Formula	Space group	Case	Theory	Result
triclinic Sc₅O₂	P1̄	Mo dopant on a Sc site (MoSc) (site 3 of 3), 1 in 20	DFT-r2SCAN	substitutional energy 1.51 eV
rhombohedral La₂IrAg	R3̄m	-	vdW-DF-cx	cell volume per atom 28.0 A^3/atom